r2SCAN+rVV10 run on freestanding (100)-oriented HfO2 thin film 6 cation layers thick, cut from the ferroelectric orthorhombic Pca2_1 phase, c-polar, 1×2 surface cell (51 Å²), clean faces, 1 Ta_Hf + 1 N_O, both at the outermost cation layer (remark: this method missed its lab check; the doped film is only metastable with the dopants in the middle) finished: segregation energy from the film's middle (negative if favorable) = -0.753 eV per Ta